| Compound | Symmetry | System | Functional | Remark | Result |
|---|---|---|---|---|---|
| CuO5Ti2 | C2/c | - | HSE06 hybrid DFT | - | computed largest eigenvalue gap in the neighborhood of the Fermi level 3.471 eV; computed energy gap between occupied and unoccupied states 3.471 eV; maximum site-projected spin moment 0.766 μ_B |
| PbTe3 | P4/mmm | - | r2SCAN meta-GGA | - | computed bandgap 0.0 eV |
| Co3W | - | (100) film, approximately 8 Å in thickness, {0001}-oriented with respect to the parent hexagonal axes | DFT (PBEsol) | - | workfunction 5.2 eV |
| (11-20)-oriented ordered Cd0.8Zn0.2Se0.2Te0.8 surface | R3m | 8.9 Å thick layer | DFT (PBEsol) | - | conduction band minimum below the vacuum level 3.9 eV |
| orthorhombic magnesium silicon nitride | Pna2_1 | substitutional Rh impurity at the Mg site (RhMg), substitution level 1/8 | MACE-MPA-0 (machine-learned potential) | - | substitutional energy 4.9 eV |
| tungsten digermanide (WGe2) | I4/mmm | substitutional Bi impurity at the W site (BiW), substitution level 1/9 | DFT (PBEsol) | - | density of states N(E) averaged over approximately EF ± 0.4 eV 0.304 states/eV per atom |
| (010)-oriented Ag2GeHgS3Te surface | Cm | 8.0 Å thick layer | r²SCAN+D3(BJ) | - | γ_surf 0.4 J/m^2 |
| barium tungsten oxide (BaWO4) | C2/c | substitutional As impurity at the W site (AsW), substitution level 1/4 | r2SCAN meta-GGA | - | computed largest eigenvalue gap in the neighborhood of the Fermi level 4.821 eV; computed energy gap between occupied and unoccupied states 0.110 eV |
| ordered W0.6Mo0.4Ge0.2Si1.8 | Fmm2 | neutral Ge-on-W antisite (GeW) (next to 3 Ge and 7 Si), 45-atom cell, μi = μi(pure element) | BEEF-vdW | doubtful: it includes the strain energy of another functional's geometry | defect formation enthalpy ΔHf 5.0 eV |
| As4BGa7Sb4 | Amm2 | substitutional In impurity at the Ga site (InGa) (site 3 of 5), substitution level 1/14 | DFT (PBEsol) | - | substitutional energy 0.3 eV |
| (11-20)-oriented ordered ZnSe0.6Te0.4 surface | R3m | 6.2 Å thick layer | DFT (PBEsol) | - | conduction band minimum below the vacuum level 3.7 eV |
| Pb4O2SBr2 | C2/m | - | HSE06 hybrid DFT | - | shortest interatomic distance 2.243 Å |
| ordered MnGa0.25Al0.75 | Pmmm | neutral Al-on-Mn antisite (AlMn) (next to 6 Al, 2 Ga and 4 Mn), 32 atoms per supercell | PBEsol+DMFT | - | max. long-lived d moment (PM state) 2.744 μ_B; largest instantaneous d-shell magnetic moment 3.087 μ_B |
| Ag7Cu | P-1 | neutral Cu-on-Ag antisite (CuAg) (site 1 of 4), in the copper-rich limit, using a cell of 24 atoms | r²SCAN+SOC | doubtful: it includes the strain energy of another functional's geometry | defect formation enthalpy ΔHf 0.4 eV |
| AsBaSb | P3m1 | - | r2SCAN meta-GGA | - | atomic volume 33 Å^3/atom |
| (110)-oriented Ir8V surface | I4/mmm | 11.4 Å thick layer | optB88-vdW | - | density of states N(E) averaged over approximately EF ± 0.2 eV 1.129 states/eV per atom |
| TiCl2 | - | V substituting for Ti in a sheet, 1 in 12 | HSE06 hybrid DFT | doubtful | ionization potential (IP) 4.6 eV |
| (010)-oriented Pt6Rh2Ru surface | C2/m | 3.9 Å thick layer | HSE06 hybrid DFT | - | density of states N(E) averaged over approximately EF ± 0.2 eV 0.954 states/eV per atom |
| CoHfPt2 | P4/mmm | - | PET-OMat-S (machine-learned potential) | - | Hill-averaged shear modulus GH 112.8 GPa; Young's modulus (Voigt–Reuss–Hill average) 289.1 GPa; elastic stiffness constant C11 318.1 GPa; elastic stiffness constant C12 172.6 GPa; elastic stiffness constant C13 163.7 GPa; elastic stiffness constant C33 346.4 GPa |
| (010)-oriented LaPd2Sn2 surface | C2/m | 13.6 Å thick layer | DFT (PBEsol) | - | workfunction 4.1 eV |
| (010)-oriented Co4Ir3 surface | P-1 | 10.4 Å thick layer | DFT (PBEsol) | - | γ_surf 2.9 J/m^2 |
| Mo2ReSSe5 | Cm | sheet, 1L | HISS | doubtful | workfunction 4.4 eV |
| Na3Sr2CaSb2Bi | Amm2 | (010) surface, 7.0 Å film | HSE06 hybrid DFT | doubtful: it includes the strain energy of another functional's geometry | γ_surf 0.7 J/m^2 |
| Pb5Sn2Se7 | C2/m | (001) surface, 9.5 Å film | HSE06 hybrid DFT | - | ionization potential (IP) 4.8 eV |
| (0001)-oriented Au2Ga2Sn surface | P6_3/mmc | 12.8 Å thick layer | DFT (PBEsol) | - | γ_surf 0.9 J/m^2 |
| I6Pb5S2 | C2/m | sheet, 3-layer stack | vdW-DF-cx | - | ionization potential (IP) 5.8 eV |
| Nb3Se8W | - | sheet | rev-vdW-DF2 | - | workfunction 5.6 eV |
| SnF3 | C2/c | O substituting for F (site 1 of 3), 1 in 36 | DFT (PBEsol) | - | ⟨dNN⟩ (dopant site, 2-fold coordination) 1.979 Å; volume change per atom -1.468 % |
| (100)-oriented Ir2La2Ni surface | Immm | 4.3 Å thick layer | BLYP | - | γ_surf 1.1 J/m^2 |
| ordered SnS1.2Se0.8 | - | substitutional As impurity at the S site (AsS) (site 2 of 3) in a sheet, substitution level 1/12 | DFT-LDA | doubtful | total magnetization of the cell 0.333 μ_B; maximum site-projected spin moment 0.105 μ_B |
| Ga2PdRu | Fm-3m | neutral Pd-on-Ga antisite (PdGa), 32 atoms per supercell | DFT-LDA | - | density of states N(E) averaged over approximately EF ± 0.4 eV 0.396 states/eV per atom |
| Fe2PdPt5V | Fmm2 | - | DFT (PBEsol) | doubtful | ΔHf -0.3 eV atom⁻¹ |